- TlIn₂F₇ in Cmmm: r²SCAN nearest neighbours (In–F) 2.09 Å, nearest neighbours (Tl–F) 2.91 Å
- Eu₂NiH₆ in I4/mmm: r²SCAN interband ε2 (3 eV) 3.1, interband ε2 (5 eV) 3.0
- BaPdGaAl in R3m: r²SCAN permittivity at 633 nm (ε1) -3.3, permittivity at 633 nm (ε2) 7.1
- PdAu₃Zn₆ in P2₁/m: r²SCAN mean Bader charge (Pd) -0.49 e, mean Bader charge (Au) -0.71 e, mean Bader charge (Zn) 0.44 e
- AuAsSe in P2₁/c: r2SCAN+rVV10 nearest neighbours (As–Se) 2.41 Å, nearest neighbours (Au–As) 2.48 Å
- Zr5Hg3 in P4/mmm: r²SCAN net magnetic moment 0.05 μB/atom
- Ti₈Mo₂Fe in C2/m: r²SCAN mean Bader charge (Ti) 0.82 e, mean Bader charge (Mo) -2.10 e, mean Bader charge (Fe) -2.36 e
- La₂YCu₉ in R-3m: r²SCAN absorption of a small sphere in water (400 to 700 nm) 20 μm²/μm³, absorption of a small sphere in water (700 to 1350 nm) 3.9 μm²/μm³
- CsTl₂ZnBr₅ in I4/mcm: r2SCAN+rVV10 mean electron effective mass 0.80 m_e
- TaNb9 in P4/mmm: r²SCAN states at Fermi level with spin-orbit coupling 1.39 per eV per atom, cohesive energy with spin-orbit coupling 6.47 eV/atom
- TeS in P1: r2SCAN+rVV10 hole mass (at 30° from the normal to the ab plane) 0.19 m_e, hole mass (at 28° from a) 0.63 m_e, hole mass (at 11° from the normal to the ac plane) 1.6 m_e
- cubic elpasolite Rb₂NaHoF₆: r²SCAN volume 17.1 Å³/atom
- TlPbI3 in Cmcm: r2SCAN+rVV10 mean Bader basin volume (Tl) 32.6 Å³, mean Bader basin volume (Pb) 26.6 Å³, mean Bader basin volume (I) 48.0 Å³
- Nb4MoMn in P4/mmm: r²SCAN formation energy -0.01 eV/atom
- RbLiF₃ in P2₁/c: r²SCAN quadrupole coupling size (Li) 0.094 MHz, highest NQR line (Li) 0.051 MHz
- Sr₇Br₂Cl₁₂ in P-6: r2SCAN+rVV10 nearest neighbours (Sr–Cl) 2.88 Å, nearest neighbours (Sr–Br) 3.59 Å